Q: What does HSE06 (relaxed in HSE06) give for H interstitial in an amorphous Ga-Zn mixed oxide (Ga:Zn = 1:1 by moles of metal) (162-atom sample no. 4, Fermi level at the conduction band minimum, against ½H2) (remark: a learned potential made the glass; not checked against measurements; includes a lasting rearrangement of the glass)?
A: The defect formation energy at the lowest-energy site (q = -1, OH beside two trapped electrons) is 0.11 eV.